Computed values

Q: What does PBEsol ΔSCF on r2SCAN+rVV10 geometries give for a Br atom (bonded to 2 Zn of the surface; accepting an H bond from O) of reacted HBr (split into Br (on Zn) and H (on O)) on fluorinated wurtzite ZnO(10-10) with 11.9 F per nm² (at a coverage of 0.75/nm²) (remark: its lab check passed, but had no case like this; the surface is metastable, as it has a lower form; other products may be lower)?
A: The Br 3d5/2 BE (vs. E<sub>vac</sub> of the adsorbate-free surface, one-point calibration to experiment) is 75.34 eV.